[DD-r²SCAN] monoclinic hafnium dioxide in P2₁/c, P on the O site, O site, CN = 4 (Hf), d_avg = 2.20 Å, M = 0 μB (q = +3), 1 μB (q = +2), metastable at q = +2 (remark: it has rearranged away from the named sites; one charge is never the lowest (negative U); such values missed their lab check): vertical optical emission energy, conduction band to defect, charge +3 before capture = 0.54 eV, vertical absorption energy for exciting an electron from the defect at charge +2 to the conduction band = 2.86 eV